Calculated properties

InHf<sub>2</sub>N (No. 160) by MS-B86bl → heat of formation -0.99 eV per atom
InCaGeH (No. 156) by PBEsol → heat of formation -0.35 eV per atom
PtCu3Ag2 (P-3m1) by r²SCAN → heat of formation 0.03 eV per atom
Cs<sub>3</sub>TeO<sub>3</sub>F<sub>3</sub> (No. 146) by MS0 → heat of formation -2.08 eV per atom
ScAsSSe<sub>3</sub> (No. 1) by r²SCAN → heat of formation -0.72 eV per atom
AgCu (No. 187) by PET-OMAD-S (machine-learned potential) → heat of formation 0.13 eV per atom
RbCdSbBr6 (P312) by PET-OMat-S+D3(BJ) (machine-learned potential) → heat of formation -1.21 eV per atom
Ir<sub>10</sub>CrTa (No. 12) by PBEsol → heat of formation -0.26 eV per atom
Al<sub>5</sub>RhTi (No. 123) by LDA → heat of formation -0.57 eV per atom
CrAu2Pd (P4/mmm) by PBEsol → heat of formation 0.00 eV per atom
In<sub>2</sub>KCsO<sub>2</sub> (No. 8) by HSE06 → heat of formation -1.05 eV per atom
InZn<sub>2</sub>LiO<sub>4</sub> (No. 121) by MACE-MPA-0 (machine-learned potential) → heat of formation -1.69 eV per atom